Computed values

| Formula | Symmetry | Theory | Result | lab value |
|---|---|---|---|---|
| B<sub>3</sub>AsO<sub>6</sub> | C2/c, monoclinic | DFT (PBEsol) | mass density 2.61 g/cm³; energy relative to competing phases 42 meV per atom | - |
| InAl<sub>3</sub>P<sub>4</sub> | P-43m, cubic | DFT (r2SCAN) | mass density 3.05 g/cm³; energy relative to competing phases 12 meV per atom; cohesive energy 3.98 eV atom⁻¹ | - |
| BaNi2B2 | I4/mmm | DFT (PBEsol) | mass density 6.26 g/cm³; energy relative to competing phases 148 meV per atom; N(E<sub>F</sub>) 0.66 per eV per atom | - |
| Mg22SnTe24 | P1 | r²SCAN+rVV10 | mass density 3.90 g/cm³; energy relative to competing phases 27 meV per atom; cohesive energy 3.15 eV atom⁻¹ | - |
| Cs<sub>2</sub>NiC<sub>2</sub> | P-3m1, trigonal | r²SCAN+rVV10 | mass density 4.34 g/cm³; energy relative to competing phases 108 meV per atom; cohesive energy 4.31 eV atom⁻¹ | - |
| CsAlSe<sub>2</sub> | C2/c, monoclinic | DFT (r2SCAN) | mass density 4.10 g/cm³; energy relative to competing phases 11 meV per atom; cohesive energy 3.72 eV atom⁻¹ | - |
| V<sub>4</sub>Pd<sub>2</sub>C<sub>3</sub> | R-3m, rhombohedral | DFT (r2SCAN) | mass density 7.68 g/cm³; energy relative to competing phases 45 meV per atom; cohesive energy 6.01 eV atom⁻¹; N(E<sub>F</sub>) 0.65 per eV per atom | - |
| AgIn2AlSb2Te2 | P-4m2 | r²SCAN+rVV10 | mass density 5.49 g/cm³; energy relative to competing phases 37 meV per atom; cohesive energy 3.11 eV atom⁻¹ | - |
| MgCdS<sub>2</sub> | Pna2<sub>1</sub>, orthorhombic | r²SCAN+rVV10 | mass density 3.52 g/cm³; energy relative to competing phases 24 meV per atom; cohesive energy 3.53 eV atom⁻¹ | - |
| Mn<sub>3</sub>ZnC | Pm-3m, cubic | DFT (r2SCAN) | mass density 6.43 g/cm³; energy relative to competing phases -26 meV per atom; cohesive energy 3.87 eV atom⁻¹; N(E<sub>F</sub>) 0.38 per eV per atom | - |
| Ba4Bi5As2 | P2/m | r²SCAN+rVV10 | mass density 7.48 g/cm³; energy relative to competing phases 40 meV per atom; cohesive energy 3.43 eV atom⁻¹; N(E<sub>F</sub>) 0.38 per eV per atom | - |
| HfTi<sub>3</sub>Sn<sub>8</sub>O<sub>16</sub> | C222, orthorhombic | DFT (r2SCAN) | mass density 5.72 g/cm³; energy relative to competing phases 40 meV per atom; cohesive energy 5.52 eV atom⁻¹ | - |
| Li<sub>6</sub>Mo<sub>2</sub>Te<sub>3</sub>Se<sub>4</sub> | P312, trigonal | r²SCAN+rVV10 | mass density 4.90 g/cm³; energy relative to competing phases 72 meV per atom; cohesive energy 3.62 eV atom⁻¹ | - |
| iridarsenite (IrAs2) | P21/c | r²SCAN+rVV10 | mass density 10.82 g/cm³; cohesive energy 5.12 eV atom⁻¹ | density = 10.83 g/cm³ (arsenopyrite, 298 K) |
| Ni<sub>5</sub>Zn<sub>3</sub>Ga<sub>2</sub> | C2/m, monoclinic | DFT (r2SCAN) | mass density 8.92 g/cm³; energy relative to competing phases 2 meV per atom; cohesive energy 3.65 eV atom⁻¹; N(E<sub>F</sub>) 0.52 per eV per atom | - |
| kesterite Cu<sub>2</sub>BeSnS<sub>4</sub> | - | DFT (r2SCAN) | mass density 4.33 g/cm³; energy relative to competing phases 16 meV per atom; cohesive energy 3.94 eV atom⁻¹ | - |